First-principles data

Cr2 Fe1 S4 [C2/m], (001) slab, 15.3 Å thick film / r²SCAN / density of electronic states g(E) within roughly 0.2 eV on either side of the Fermi level: 0.313 states/eV per atom / spin polarization P close to the Fermi level: 61.37 % / largest atomic spin magnetic moment: 3.235 Bohr magnetons
RuPdO4 [Cmmm], (100) surface, 9.5 Å film / PBEsol / density of electronic states g(E) within roughly 0.2 eV on either side of the Fermi level: 0.652 states/eV per atom
Cu2 Hf1 [P6/mmm] / optB86b-vdW / density of electronic states g(E) within roughly 0.2 eV on either side of the Fermi level: 0.477 states/eV per atom / Fermi velocity averaged over the Fermi surface: 4.534 10⁵ m/s
YCr6Ge6 [P6/mmm], (10-11) surface, 7.7 Å film / r²SCAN (remark: doubtful) / density of electronic states g(E) within roughly 0.2 eV on either side of the Fermi level: 0.528 states/eV per atom / spin polarization P close to the Fermi level: -8.40 % / largest atomic spin magnetic moment: 3.312 Bohr magnetons